At the r²SCAN+rVV10 level, the neutral point defect Zn_Ga in Ga1 Pd1 Ru1 Zn1 (space group F-43m, no. 216) (32-atom cell) shows a density of states N(E) averaged over approximately EF ± 0.4 eV of 0.373 states/eV per atom.

According to hybrid DFT (HSE06), the point defect Ti_Hf (13-fold site) in Hf4 Rh1 Zn1 (space group P4/mmm, no. 123) (1 in 16) has a substitution energy of 0.22 eV.

At the DFT-PBEsol level, the (10-11) face of Co6 Nb2 Ta5 (space group R-3m, no. 166) (4.2 Å film) shows a net magnetization of 0.15 μB per atom.

According to HISS, the (010) surface of K2MgH3F (space group Immm) (10.1 Å film) (remark: doubtful: it includes the strain energy of another functional's geometry) has a γ_surf of 0.40 J/m^2.

According to rev-vdW-DF2, a (101)-oriented film of Ag2 In1 Sr2 (about 9 Å thick (on the ordered crystal's own axes), with Ca for the outermost Sr) has a density of states N(E) averaged over approximately EF ± 0.2 eV of 0.642 states/eV per atom.

At the DFT (r2SCAN) level, the neutral point defect Ir_Y in Ir3 Y2 Zn1 (space group R-3m, no. 166) (24-atom cell) shows a density of states N(E) averaged over approximately EF ± 0.4 eV of 0.750 states/eV per atom.

At the PBEsol+DMFT level, the (001) face of Ni4 Sn6 Y1 (space group I-42m, no. 121) (4.6 Å film) shows a largest lasting magnetic moment of any d shell in the paramagnetic regime of 0.068 μ_B, a largest instantaneous d-shell magnetic moment of 0.968 μ_B and a quasiparticle mass enhancement of 1.190.

According to hybrid DFT (HSE06), the (10-10) face of ordered Ta1.5Nb1.5Pt (space group R32, no. 155) (6.3 Å film) has a calculated band-gap energy of 0.00 eV.